Task: estimate the HSE06 result for hexagonal hafnium(III) nitride [P-62m] (remark: without LO-TO splitting).
Answer: maximum zone-center phonon frequency (no LO-TO splitting) 749 cm⁻¹

Task: estimate the PBEsol result for anti-Ruddlesden–Popper Ca4Bi2O (remark: without LO-TO splitting).
Answer: maximum zone-center phonon frequency (no LO-TO splitting) 313 cm⁻¹

Task: estimate the PBEsol result for monoclinic Mg2AsP3 [C2].
Answer: lowest zone-centre optic mode frequency (negative when imaginary) 106.7 cm⁻¹

Task: estimate the r2SCAN+D3(BJ) result for monoclinic BiSb3SSeTe4 [Cm].
Answer: enthalpy of formation -0.19 eV/atom

Task: estimate the HSE06 result for tetragonal Ba2Cu [I4/mmm] (remark: without LO-TO splitting).
Answer: maximum zone-center phonon frequency (no LO-TO splitting) 94 cm⁻¹

Task: estimate the HSE06+D3 result for hexagonal TeAsBr [P63mc] (using the TeAsCl cell parameters).
Answer: mean NN distance 2.774 Å and avg. NN distance at the Br site (3 neighbors) 2.861 Å

Task: estimate the RPA@r2SCAN result for GaB2P3 [P3m1].
Answer: enthalpy of formation -0.28 eV/atom

Task: estimate the r2SCAN result for MgHg2Zn3O6 [P3m1] (remark: without LO-TO splitting).
Answer: maximum zone-center phonon frequency (no LO-TO splitting) 596 cm⁻¹

Task: estimate the HISS+SOC result for monoclinic SrCu2Al [C2/m].
Answer: calculated electronic band gap 0.00 eV

Task: estimate the LDA result for hexagonal PbZnSSe [P63mc] (pressure: 2 GPa) (remark: without LO-TO splitting).
Answer: maximum zone-center phonon frequency (no LO-TO splitting) 298 cm⁻¹

Task: estimate the r2SCAN result for trigonal CsK2ScP2O8 [P-3m1].
Answer: lowest zone-centre optic mode frequency (negative when imaginary) 54.32 cm⁻¹, average ε∞ 2.847, static refractive index n(0) averaged over directions 1.687 and ne − no -0.037

Q: What does optB88-vdW give for orthorhombic Cu2ZnGeS2Se2 [Fmm2]?
A: The volume is 21.2 A^3/atom.

Task: estimate the r2SCAN result for Ba2Ag2SeTeBr2 [P4mm].
Answer: calculated electronic band gap 1.42 eV

Task: estimate the vdW-DF-cx result for Ag2CuSiTe4 [I-42m] (remark: doubtful: it includes the strain energy of another functional's geometry).
Answer: enthalpy of formation 0.02 eV/atom

Q: What does r2SCAN give for cubic Sc4NO3 [Pm-3m]?
A: The ρ(300 K) is 16.8 μΩ cm.

Q: What does HSEsol give for Nb2Zn [P4/nmm]?
A: The bulk modulus is 151 GPa.

Q: What does optPBE-vdW give for trigonal HfMoS3Te [P3m1] (+1.6% (0001) biaxial strain, out-of-plane dimension fixed)?
A: The calculated electronic band gap is 0.00 eV.

Task: estimate the HSE06 result for MgPd2Cd3 [P6/mmm] (on the lattice of MgPd2Zn3).
Answer: calculated electronic band gap 0.00 eV

Task: estimate the PBEsol result for kesterite-type copper zinc tin sulphide (uniaxial [001] strain of +1%).
Answer: lowest zone-centre optic mode frequency (negative when imaginary) 77.68 cm⁻¹

Q: What does r2SCAN give for trigonal Ga2Al2N3P [P3m1] (remark: doubtful)?
A: The ρ(300 K) is 35.0 μΩ cm.

Q: What does r2SCAN give for orthorhombic TiGeSi2O8 [Immm] (under biaxial strain of +1.6% in the (001) plane) (remark: without LO-TO splitting)?
A: The maximum zone-center phonon frequency (no LO-TO splitting) is 892 cm⁻¹.

Task: estimate the PBEsol result for rhombohedral MgZnO2 [R3m] (under biaxial strain of +2% in the (0001) plane).
Answer: average electron effective mass 0.23 m₀

Task: estimate the HSE06 result for tetragonal Mg2PtPd [I4/mmm].
Answer: DOS within ~0.2 eV of EF 0.207 states/eV per atom and average Fermi velocity 11.23 10⁵ m/s

Task: estimate the HSE06 result for orthorhombic ruthenium diboride [Pmmn] (under biaxial strain of +0.5% in the (010) plane).
Answer: DOS within ~0.2 eV of EF 0.126 states/eV per atom

Q: What does r2SCAN give for Li2Sc2STe3 [C2] (on the lattice of Li2In2STe3)?
A: The calculated min. direct gap is 2.233 eV.

Q: What does LDA give for cubic Rb3TeF [Pm-3m] (under biaxial strain of +2% in the (001) plane)?
A: The volume is 31.6 A^3/atom.

Task: estimate the PET-OMat-S (machine-learned potential) result for Co3Ni [Pm-3m] (at 6 GPa) (remark: without LO-TO splitting).
Answer: maximum zone-center phonon frequency (no LO-TO splitting) 275 cm⁻¹

Task: estimate the PBEsol result for trigonal TaNbN [P31m].
Answer: volume 13.1 A^3/atom

Q: What does PBEsol give for CaPdCu [Imma]?
A: The polycrystalline longitudinal elastic wave velocity vl is 4.677 km/s, the speed of sound (shear waves, polycrystal) is 2.441 km/s and the θD from elastic constants is 314.6 K.

Task: estimate the r2SCAN+rVV10 result for hexagonal IrCuAl2 [P-6m2].
Answer: enthalpy of formation -0.38 eV/atom

Task: estimate the PBEsol+SOC result for cubic SnPo [F-43m] (remark: without LO-TO splitting).
Answer: maximum zone-center phonon frequency (no LO-TO splitting) 101 cm⁻¹

Task: estimate the r2SCAN+D3(BJ) result for ZrTe2 [R-3m] (+1% biaxial strain in the (0001) plane).
Answer: lowest zone-centre optic mode frequency (negative when imaginary) 102.1 cm⁻¹